{"compound": "Cr2HfN5Ti2", "space_group": "R3m", "system": "10% unlike-species pairs, R3m ordering", "method": "MACE-MPA-0 (machine-learned potential)", "remark": "not the ground state", "energy relative to the R-3m ordering [meV/atom]": 10.10}
{"compound": "AsLa2Sb", "space_group": "Fd-3m", "method": "DFT-HSE06", "remark": "doubtful: it includes the strain energy of another functional's geometry", "energy relative to the R-3m ordering [meV/atom]": 0.028}